{"compound": "Nb₈Mo₇AsO₃₂", "space_group": "#42", "method": "r²SCAN+U", "density [g/cm³]": 5.72, "energy above competing phases [meV/atom]": 28}
{"compound": "Mg₂CdS₃", "space_group": "#43", "method": "DFT-r2SCAN", "density [g/cm³]": 3.03, "energy above competing phases [meV/atom]": 21, "cohesive energy [eV/atom]": 3.59}
{"compound": "Ca₃Cu₂Sn₂P₄", "space_group": "#164", "method": "r²SCAN+rVV10", "density [g/cm³]": 4.25, "energy above competing phases [meV/atom]": 10, "cohesive energy [eV/atom]": 4.09}
{"compound": "Zr₃Cd₄", "space_group": "#139", "method": "DFT-r2SCAN", "density [g/cm³]": 7.96, "energy above competing phases [meV/atom]": 3, "cohesive energy [eV/atom]": 3.19, "states at Fermi level [per eV per atom]": 0.64}
{"compound": "hexagonal PdTe", "method": "DFT-PBEsol", "density [g/cm³]": 9.24, "energy above competing phases [meV/atom]": 2, "states at Fermi level [per eV per atom]": 0.52, "experiment": "density = 9.18 g/cm³ (kotulskite, nickeline type)"}
{"compound": "BaCu", "space_group": "P63/mmc", "method": "rev-vdW-DF2", "density [g/cm³]": 4.83, "energy above competing phases [meV/atom]": -42, "states at Fermi level [per eV per atom]": 0.53}
{"compound": "Cd₅TeS₄", "space_group": "#82", "method": "DFT-r2SCAN", "density [g/cm³]": 5.01, "energy above competing phases [meV/atom]": 18, "cohesive energy [eV/atom]": 2.69}
{"compound": "Pt₃In₄", "space_group": "#166", "method": "DFT-r2SCAN", "density [g/cm³]": 11.75, "energy above competing phases [meV/atom]": 62, "cohesive energy [eV/atom]": 4.36, "states at Fermi level [per eV per atom]": 0.48}
{"compound": "AlSb2Se2Cl4", "space_group": "P-1", "method": "r²SCAN+rVV10", "density [g/cm³]": 3.71, "energy above competing phases [meV/atom]": -2, "cohesive energy [eV/atom]": 3.32}
{"compound": "Ta3Nb2Ru", "space_group": "C2/m", "method": "DFT-r2SCAN", "density [g/cm³]": 13.37, "energy above competing phases [meV/atom]": 37, "cohesive energy [eV/atom]": 7.36, "states at Fermi level [per eV per atom]": 0.62}
{"compound": "zinc blende InSb", "space_group": "#216", "method": "r²SCAN+rVV10", "density [g/cm³]": 5.67, "energy above competing phases [meV/atom]": -183, "cohesive energy [eV/atom]": 2.92, "experiment": "density = 5.789 g/cm³ (zinc blende), cohesive energy = 2.8 eV per atom (zincblende)"}
{"compound": "PdAl₃₅N₃₆", "space_group": "#156", "method": "DFT-r2SCAN", "density [g/cm³]": 3.41, "energy above competing phases [meV/atom]": 58, "cohesive energy [eV/atom]": 5.73}
{"compound": "Bi₅Cu₄S₁₀", "space_group": "#12", "method": "r²SCAN+rVV10", "density [g/cm³]": 6.57, "energy above competing phases [meV/atom]": 6, "cohesive energy [eV/atom]": 3.54, "states at Fermi level [per eV per atom]": 0.37, "experiment": "density = 6.39 g/cm³ (single crystal, X-ray density, X-ray diffraction)"}
{"compound": "Ag₇Cu(P₂O₇)₄", "space_group": "#5", "method": "DFT-r2SCAN", "density [g/cm³]": 4.61, "energy above competing phases [meV/atom]": 11, "cohesive energy [eV/atom]": 4.56}
{"compound": "Ba6ZrS8", "space_group": "Fm-3m", "method": "r²SCAN+rVV10", "density [g/cm³]": 3.97, "energy above competing phases [meV/atom]": 46, "cohesive energy [eV/atom]": 5.24}
{"compound": "GaCrO₃", "space_group": "#11", "method": "r²SCAN+U+rVV10", "density [g/cm³]": 5.00, "energy above competing phases [meV/atom]": 94}
{"compound": "orthorhombic LaFeO₃", "method": "DFT-r2SCAN", "density [g/cm³]": 6.64, "energy above competing phases [meV/atom]": -70, "cohesive energy [eV/atom]": 6.21, "experiment": "density = 6.63 g/cm³ (orthorhombic)"}
{"compound": "stannite Cu₂ZnSiTe₄", "method": "DFT-r2SCAN", "density [g/cm³]": 5.71, "energy above competing phases [meV/atom]": 12, "cohesive energy [eV/atom]": 3.10, "experiment": "density = 5.77 g/cm³ (stannite, 300 K, X-ray)"}
{"compound": "body-centered tetragonal NbO₂", "space_group": "#88", "method": "DFT-r2SCAN", "density [g/cm³]": 5.88, "energy above competing phases [meV/atom]": -20, "cohesive energy [eV/atom]": 6.83, "experiment": "density = 5.9 g/cm³ (tetragonal, theoretical density), cohesive energy = 6.9272 eV per atom (tetragonal, 0 K)"}
{"compound": "Nb2IrTe6", "space_group": "P-31m", "system": "no spin", "method": "r²SCAN+rVV10", "density [g/cm³]": 7.69, "cohesive energy [eV/atom]": 4.35, "states at Fermi level [per eV per atom]": 0.861}
{"compound": "ScMoB4", "space_group": "Immm", "method": "DFT-PBEsol", "density [g/cm³]": 5.70, "energy above competing phases [meV/atom]": 26, "states at Fermi level [per eV per atom]": 0.30}
{"compound": "ScNi₃B₂", "space_group": "#74", "method": "DFT-r2SCAN", "density [g/cm³]": 6.62, "energy above competing phases [meV/atom]": 0, "cohesive energy [eV/atom]": 5.62, "states at Fermi level [per eV per atom]": 0.55}
{"compound": "AgCuZnSiTe₄", "space_group": "#82", "method": "DFT-r2SCAN", "density [g/cm³]": 5.70, "energy above competing phases [meV/atom]": 26, "cohesive energy [eV/atom]": 2.96}
{"compound": "ErPtIn", "space_group": "P-62m", "method": "DFT-r2SCAN", "density [g/cm³]": 12.49, "energy above competing phases [meV/atom]": -64, "states at Fermi level [per eV per atom]": 0.76}